η-diiron carbide(101) slab, outermost layer Fe, subsurface C by r²SCAN → local moment on the iron atoms nearest the surface 2.43 μ_B
vanadium dihydride(100) slab (I4/mmm, no. 139), outermost layer half a plane of VH<sub>2</sub>, subsurface VH<sub>2</sub> by r²SCAN → local moment on the vanadium atoms nearest the surface 1.67 μ_B
Ba<sub>2</sub>Ni<sub>3</sub> (P-3m1, no. 164) by r2SCAN+rVV10 → net magnetization 0.1 μB per atom
Ti2GaN (P63/mmc), (10-11) surface, ending in half a plane of N over Ga by r²SCAN → workfunction 4.1 eV